Calculated properties

Interstitial Mo in wurtzite GaN [P63mc] (charge +2, spin 1, about Cs symmetry, nucleus: Mo with 6 N at 2.08 to 2.43 Å and 5 Ga at 2.31 to 2.69 Å, part of the defect and with the most spin) was studied in PBEsol on HSE06 geometries (remark: not checked against measurements), where its eQV_zz/h for ⁹⁵Mo equals 3.50 MHz.
Within r2SCAN on HSE06 geometries, a Ga dopant on an In site neighboring a Mo dopant on an In site in c-In2O3 (charge +2, spin 1/2, on the In site with 6 O at a mean 2.19 Å and the In site with 6 O at a mean 2.19 Å, about C1 symmetry, nucleus: Mo with 6 O at 1.82 to 2.21 Å, part of the defect and with the most spin) (remark: not checked against measurements) is found to have an eQV_zz/h for ⁹⁵Mo of -2.59 MHz.